DFT results

La2Ti2SiO9 (C2/m) was studied in DFT-HSE06, where its calculated smallest direct gap equals 4.265 eV.
MgAu$_4$As$_2$ (P4$_2$/mnm, no. 136) was studied in DFT-PBEsol, where its formation energy equals 0.01 eV/atom.
Within DFT-PBEsol, Co2AuCu2In (P3m1) (at 4 GPa) is found to have a volume of 13.1 Å³/atom.
As measured, CaS (Fm-3m) has a band gap of 4.4 eV. CaS (calcium sulfide) (P6$_3$/mmc, no. 194) was studied in DFT (LDA), where its calculated band gap equals 2.57 eV.